Calculated properties

Within r²SCAN, a (11-20)-oriented film of CdSiAs2 (cadmium silicon arsenide) (about 8 Å thick (on the ordered crystal's own axes), with Bi for the outermost As) is found to have an IP of 4.60 eV.

An atomically thin sheet of Sb2Te3 (antimony telluride) (No. 62) (1 layer) was studied in PBE+D3(BJ), where its IP equals 4.80 eV.

An atomically thin sheet of ZrSSe (No. 156) (3 layers) was studied in PBE+D3(BJ), where its IP equals 5.72 eV.

An atomically thin sheet of ZnPS3 (No. 12) (3 layers) was studied in HSE06@PBE, where its IP equals 6.70 eV.

Within LDA, the (11-20) surface of GaAl4Sb5 (R3m) (4.4 Å film) is found to have an IP of 5.10 eV.

Within GGA-PBE, a (11-20)-oriented surface of SrIn2P2 (No. 194) (4.1 Å film) is found to have an IP of 3.33 eV.

The (100) surface of InGaP2 (Pmn21) (8.1 Å film) was studied in GGA-PBE, where its IP equals 5.45 eV.

Within PW91, a (11-20)-oriented surface of In2AlP2As (No. 156) (4.2 Å film) is found to have an IP of 5.45 eV.

Within GGA-PBEsol, a (10-10)-oriented surface of ordered Hg0.5Cd0.5S (No. 186) (3.6 Å film) is found to have an IP of 5.56 eV.

The (100) surface of ZrO2 (P42/nmc) (3.6 Å film) was studied in GGA-PBEsol, where its IP equals 6.31 eV.

Within HSE06@PBE, a (10-10)-oriented surface of wurtzite magnesium telluride (4.0 Å film) is found to have an IP of 6.32 eV.

Within rev-vdW-DF2, an atomically thin sheet of PbSe (lead selenide) (No. 63) (2 layers) is found to have an IP of 4.64 eV.

A (11-20)-oriented surface of ordered Cd0.5Zn0.5O (No. 160) (6.7 Å film) was studied in GGA-PBEsol, where its IP equals 5.80 eV.

Within vdW-DF-cx, an atomically thin sheet of Sc2Ge2S5 (No. 164) (1 layer) is found to have an IP of 5.99 eV.

Within PBE+D3(BJ), an atomically thin sheet of WSSe (No. 164) (2 layers) is found to have an IP of 4.47 eV.

A sheet of β-PbO (Pbcm) (1 layer) was studied in revPBE+D3(BJ), where its IP equals 4.57 eV.

Within HSE03, an atomically thin sheet of InSe (indium monoselenide) (No. 160) (2 layers) is found to have an IP of 5.96 eV.

A (11-20)-oriented surface of Mg3SSeTe (No. 156) (6.4 Å film) was studied in GGA-PBEsol, where its IP equals 5.64 eV.

Within PBEsol+D3(BJ), an atomically thin sheet of ordered Mg0.5Zn0.5Br2 is found to have an IP of 7.18 eV.

Within PBE+D3(BJ), an atomically thin sheet of As2O3 (arsenic trioxide) (No. 43) (3 layers) is found to have an IP of 6.05 eV.

The (11-20) surface of Li2NbBiO6 (R-3) (10.5 Å film) was studied in PBE0@PBE, where its IP equals 8.78 eV.

Within LDA, a (001)-oriented surface of AgTcO4 (silver pertechnetate) (No. 88) (11.1 Å film) is found to have an IP of 7.09 eV.

An atomically thin sheet of Sn2GeSe6 (No. 12) (1 layer) was studied in LDA, where its IP equals 5.81 eV.

A (110)-oriented surface of chalcopyrite magnesium silicon nitride (4.9 Å film) was studied in LDA, where its IP equals 5.15 eV.